DFT results

1. Li<sub>2</sub>Hg<sub>2</sub>PSb (space group R3m): SevenNet-0 (machine-learned potential) (remark: doubtful: it relaxed to a cell whose proportions differ from the given one's by over 8%) V/N 23 Å³/atom